r2SCAN+rVV10 gives a shorted capacitor of monoclinic (P21/c) Hf0.5Zr0.5O2 (001) between Ni(001) electrodes (8 cation planes thick, ordered alloy, clamped to the polar phase's lattice, twofold axis a along the polar phase's long axis, fcc Ni strained to fit the film, abrupt single-domain model, at the wider of its two interfaces) (remark: not checked against measurements) a 2D density of Zr(film)···Ni(electrode) close contacts of 13.3 per nm², a minimum d(Zr–Ni) across the interface (film Zr, electrode Ni) of 2.81 Å and an average Zr(film)–Ni(electrode) contact distance of 3.22 Å.